Simulation summary

[LAK + Landauer transport] interstitial C solute at the Σ33 (-2 -13 5)/(-3 -3 2) asymmetric grain boundary of bcc Mo, θ = 33.6°, position 3 in the MLIP stability order of 76 sites (most stable = 1), coverage of 0.72 solute atoms per nm² (remark: the same calculation in r2SCAN missed its lab check on pure metals' clean boundaries): solute-induced increase in specific grain boundary resistance = 0.047 fΩ m², resistance-area product = 0.933 fΩ m², average electron reflection coefficient, incident from the (-2 -13 5) grain = 52.5 %, average electron reflection coefficient, incident from the (-3 -3 2) grain = 52.0 %, area-normalized Landauer conductance = 0.5600 ×10¹⁵ S/m²
[r2SCAN + Landauer transport] Al solute at the fcc Cu Σ3 (111)[1-10] STGB (coherent twin), substitutional (Cu replaced), solute loading 1.51 atoms per nm² (remark: this method missed its lab check on pure metals' clean boundaries; the solute hardly binds there; the solute's site lies off the boundary plane; may not be converged): solute-induced increase in specific grain boundary resistance = 0.011 fΩ m², resistance-area product = 0.0361 fΩ m², average electron reflection coefficient = 3.87 %, area-normalized Landauer conductance = 1.073 ×10¹⁵ S/m²
[r2SCAN + Landauer transport] Σ3 (112) symmetric tilt grain boundary about the [1-10] axis in CsCl-type RuAl, with Mn substituting for Ru, boundary loaded with 4.59 solute atoms per nm² (remark: this method missed its lab check on pure metals' clean boundaries; the solute changed the boundary's structure; what a magnetic solute adds depends strongly on the functional; may not be converged): solute-induced increase in specific grain boundary resistance = 0.894 fΩ m², resistance-area product = 1.55 fΩ m², average electron reflection coefficient = 67.9 %, area-normalized Landauer conductance = 0.4384 ×10¹⁵ S/m²
[PBEsol + Landauer transport] Σ5 (310)[001] symmetric tilt GB in CsCl-type NiAl with Zn on Al sites, boundary loaded with 3.86 solute atoms per nm² (remark: the same calculation in r2SCAN missed its lab check on pure metals' clean boundaries; may not be converged): solute-induced increase in specific grain boundary resistance = -0.025 fΩ m², resistance-area product = 0.531 fΩ m², average electron reflection coefficient = 34.8 %, area-normalized Landauer conductance = 0.6554 ×10¹⁵ S/m²
[LAK + Landauer transport] Zn at the Σ7 (21-30)[0001] symmetric tilt grain boundary in hcp Ru, substituting for Ru, 3.28 solute atoms per nm² (remark: the same calculation in r2SCAN missed its lab check on pure metals' clean boundaries; may not be converged): solute-induced increase in specific grain boundary resistance = 0.228 fΩ m², resistance-area product = 0.807 fΩ m², average electron reflection coefficient = 54.2 %, area-normalized Landauer conductance = 0.6714 ×10¹⁵ S/m²
[PBEsol + Landauer transport] interstitial O at the (101)[010] symmetric tilt grain boundary in θ-CuAl2, 1.08 solute atoms per nm² (remark: the same calculation in r2SCAN missed its lab check on pure metals' clean boundaries; a lower structure of the clean boundary exists): solute-induced increase in specific grain boundary resistance = 0.051 fΩ m², resistance-area product = 0.690 fΩ m², average electron reflection coefficient = 41.1 %, area-normalized Landauer conductance = 0.5956 ×10¹⁵ S/m²
[LAK + Landauer transport] substitutional Zn on Al sites at the Σ5 (210)[001] STGB in L1₂ Al3Sc, boundary loaded with 0.89 solute atoms per nm² (remark: the same calculation in r2SCAN missed its lab check on pure metals' clean boundaries; may not be converged): solute-induced increase in specific grain boundary resistance = 0.14 fΩ m², resistance-area product = 1.70 fΩ m², average electron reflection coefficient = 49.5 %, area-normalized Landauer conductance = 0.2902 ×10¹⁵ S/m²
[PBEsol + Landauer transport] B solute at the fcc Rh Σ3 (111)[1-10] STGB (coherent twin), interstitial occupancy, solute areal density of 5.33×10¹⁴ cm⁻² (remark: the same calculation in r2SCAN missed its lab check on pure metals' clean boundaries; the solute hardly binds there; the solute's site lies off the boundary plane; may not be converged): solute-induced increase in specific grain boundary resistance = 0.124 fΩ m², resistance-area product = 0.202 fΩ m², average electron reflection coefficient = 30.7 %, area-normalized Landauer conductance = 1.524 ×10¹⁵ S/m²
[PBEsol + Landauer transport] zinc at a Σ5 coincidence-site-lattice symmetric tilt boundary in fcc Ir, (210) plane and [001] tilt axis, substitutional (Ir replaced), solute loading 6.05 atoms per nm² (remark: the same calculation in r2SCAN missed its lab check on pure metals' clean boundaries; may not be converged): solute-induced increase in specific grain boundary resistance = 0.515 fΩ m², resistance-area product = 0.963 fΩ m², average electron reflection coefficient = 66.5 %, area-normalized Landauer conductance = 0.6909 ×10¹⁵ S/m²